{"compound": "gas-phase dissociation Ta(NtBu)(OH)⁺ → Ta(OH) + NtBu⁺ (rearranged)", "method": "ωB97M-V//ωB97X-D3(BJ)", "remark": "not checked against measurements", "fragmentation energy at 0 K [eV]": 5.25}
{"compound": "dissociative electron ionisation of isolated SiF(OH) (products: SiF, OH⁺, 2 e⁻)", "method": "PBE0-D3(BJ)//ωB97X-D3(BJ)", "remark": "not checked against measurements", "thermochemical reaction threshold ΔE(0 K) [eV]": 18.28}
{"compound": "bulk CoCl2", "space_group": "R-3m", "system": "etch reaction CoCl2(s) + 2 Hacac(g) → Co(acac)2(g) + 2 HCl(g)", "method": "RPBE//r2SCAN+rVV10", "remark": "only r2SCAN+rVV10 has a lab check's verdict; another spin state is close in energy", "ΔE_rxn per atom removed (overall reaction) [eV]": 0.70}
{"compound": "InGaZnO4", "space_group": "P2/m", "system": "Cr_Ga, Ga and Zn ordered in rows, charge +1, spin 1, about Cs symmetry, nucleus: O with 1 Cr at 1.81 Å, 1 Ga at 1.95 Å and 1 Zn at 2.06 Å, 1.81 Å from the atom with the most spin, mean of 2 alike", "method": "HSE06 hybrid DFT", "¹⁷O HFC principal value Aii (lowest in magnitude) [MHz]": 5.09, "intermediate-magnitude principal value of the ¹⁷O hyperfine tensor [MHz]": -8.73, "largest-magnitude principal value of the ¹⁷O hyperfine tensor [MHz]": 9.68, "core-polarization contribution to the ¹⁷O isotropic hyperfine coupling constant [MHz]": -0.19}
{"compound": "amorphous indium gallium zinc oxide with an atomic ratio of In:Ga:Zn = 1:1:2", "system": "Ga atom (bonded to 4 O; 2.93 Å from the defect) at an O vacancy (charge 0; the missing O was bonded to 1 In, 1 Ga and 2 Zn; nearest metals Zn at 1.6 Å, Zn at 1.7 Å, In at 2.1 Å, Ga at 2.9 Å and Ga at 3.7 Å)", "method": "LAK on r2SCAN geometries", "remark": "such values missed their lab check; a learned potential made the glass; includes a lasting rearrangement of the glass", "⁷¹Ga quadrupolar coupling constant C_Q [MHz]": 32.0}
{"compound": "amorphous SiO2 film surface with an areal OH density of 4.1/nm²", "system": "reaction [C2H3O2]* + Mo(NtBu)2(NMe2)2 → NMe2* + [C2H3O2]Mo(NtBu)2(NMe2) (Mo(NtBu)2(NMe2)2 = bis(tert-butylimido)bis(dimethylamido)molybdenum) at a full inhibitor layer of acetic acid (bound by AcOH + OH* → C2H3O2* + H2O; 3.4 per nm²), less one molecule per cell,, cell footprint 1.45 nm², gas pressure set to 10 Pa", "method": "transition-state theory on optB88-vdW//r2SCAN+rVV10", "remark": "not checked against measurements; an unconfirmed saddle; one patch of a glass that a learned potential made; the separated products may be too high; the slab has a lower form; with estimated vibrations", "log₁₀ of the net reaction rate per surface site (s⁻¹) at 150 °C, side reactions ignored": -0.1, "log₁₀ of the net reaction rate per surface site (s⁻¹) at 250 °C, side reactions ignored": -0.8, "log₁₀ of the net reaction rate per surface site (s⁻¹) at 350 °C, side reactions ignored": -1.2}
{"compound": "amorphous In-Zn oxide (In:Zn = 1:3)", "system": "Zn atom (bonded to 4 O; 3.62 Å from the defect) at an O vacancy (charge +2; the missing O was bonded to 3 In and 1 Zn; nearest metals Zn at 1.7 Å, In at 2.6 Å, In at 2.7 Å, In at 2.8 Å and Zn at 3.2 Å)", "method": "HSE06 on r2SCAN geometries", "remark": "such values missed their lab check; a learned potential made the glass; includes a lasting rearrangement of the glass", "⁶⁷Zn NMR quadrupolar coupling parameter C_Q [MHz]": 17.5}
{"compound": "a free-standing (110) film of 12 cation layers cut from tetragonal (P42/nmc) Hf0.5Zr0.5O2", "system": "indexed on a 3.6 × 3.6 × 5.2 Å cell, Hf and Zr in alternate planes, bare", "method": "r2SCAN+rVV10", "remark": "not checked against measurements; it may have no barrier to the lower form; only metastable; the k-mesh can miss a band edge", "EA (bulk band edge, higher-vacuum-level surface) [eV]": 3.35, "electron affinity (EA) based on the bulk conduction band edge, on the side where the vacuum level is lower [eV]": 3.15}
{"compound": "gaseous MoCp(CO)2(NO)", "method": "ωB97M-V//PBE0-D3(BJ)", "spin multiplicity of the ground state": 1}
{"compound": "monoclinic ZrO2", "space_group": "P21/c", "system": "Pt_Zr", "method": "DD-RSH-CAM", "lowest stable charge state [e]": -4}
{"compound": "Rh(cod)Cp adsorbed on Rh(211)", "system": "cod: 1,5-cyclooctadiene", "method": "RPBE//rev-vdW-DF2", "remark": "the same calculation in rev-vdW-DF2 missed its lab check", "formation energy (against Rh(cod)Cp(g)) [eV]": 0.18, "formation energy with Rh(s), CH4(g) and H2(g) as reference states [eV]": 16.02}
{"compound": "wurtzite AlN with Lu on 8.33% of the cation sites", "system": "(0001) film at 0% biaxial strain, one quasi-random Al44Lu4N48 cell", "method": "r2SCAN meta-GGA", "remark": "not checked against measurements", "c-axis longitudinal acoustic velocity with piezoelectric stiffening [km s⁻¹]": 9.41}
{"compound": "amorphous indium gallium zinc oxide with an atomic ratio of In:Ga:Zn = 2:2:1", "system": "O atom (neighbours Ga at 1.90 Å (which has 3 O), In at 2.14 Å (5 O), In at 2.14 Å (5 O); 2.89 Å from the defect) at interstitial H (charge -1; as H on metal; nearest metals Ga at 1.6 Å, In at 2.5 Å, Zn at 3.3 Å, Zn at 3.3 Å and In at 3.3 Å)", "method": "LAK on r2SCAN geometries", "remark": "such values missed their lab check; a learned potential made the glass; usually not the lowest form at this charge", "C_Q (e²qQ/h) of ¹⁷O [MHz]": 4.91, "electric-field-gradient (EFG) asymmetry η": 0.56}
{"compound": "SiH3SiH2* → SiH3* + SiH2* on Si-terminated tetragonal WSi2(112)", "method": "harmonic transition-state theory on optB88-vdW//rev-vdW-DF2", "remark": "the same calculation in rev-vdW-DF2 missed its lab check on barriers; no saddle, as the path falls straight to the products", "base-10 logarithm of the forward reaction rate constant in s⁻¹ at 200 °C": 6.6, "base-10 logarithm of the forward reaction rate constant in s⁻¹ at 300 °C": 7.5, "base-10 logarithm of the forward reaction rate constant in s⁻¹ at 400 °C": 8.2, "log10 of the reverse rate constant in s⁻¹ at 300 °C, per site at unit coverages": 3.6}
{"compound": "a free-standing (101) film of 8 cation layers cut from polar orthorhombic (Pca21) HfO2", "system": "polar axis c, with 1 HF taken up on each face per 36 Å² cell", "method": "r2SCAN+rVV10", "remark": "not checked against measurements", "relative polar displacement (film center/bulk, along P_bulk) [%]": 50, "mid-film cation–anion polar displacement (in-plane magnitude) [angstrom]": 0.149, "relative cation–anion displacement at the centre of the film (positive for cations shifted towards the positive surface) [angstrom]": 0.061}
{"compound": "HfCp(NMe2)3 adsorbed on bare Ge(100), with buckled dimers (p(2×2))", "system": "not dissociated, surface concentration 0.78E14 cm-2", "method": "RPBE-D3//r2SCAN+rVV10", "remark": "the same calculation in r2SCAN+rVV10 missed its lab check; partly dissociated, with a bond stretched by over 18%", "adsorption energy, defined as E(adsorbate/surface) − E(surface) − E(free adsorbate) [eV]": -1.16}